DFT results

Calculations on a free-standing (-111) film of 6 cation layers cut from monoclinic (P21/c) ZrO2 (bare, doped with 1 Nb for Zr and 1 N for O per 44 Å² cell, dopants in the outermost cation layer) with PBEsol on r2SCAN+rVV10 geometries (remark: not checked against measurements) yield a Nb doping energy relative to monoclinic NbON as reactant and monoclinic ZrO₂ as product of 0.111 eV per Nb and a change in the vacuum level difference across the slab relative to the undoped slab (surface closer to the dopants minus surface farther away) of -0.13 eV.